Simulation summary

Q: What does r2SCAN+rVV10 give for Zr3Sb in #223?
A: The mass per unit volume is 7.50 g/cm^3, the energy relative to competing phases is 92 meV/atom, the cohesive energy of the solid is 5.68 eV per atom and the D(E_F) is 1.28 per eV per atom.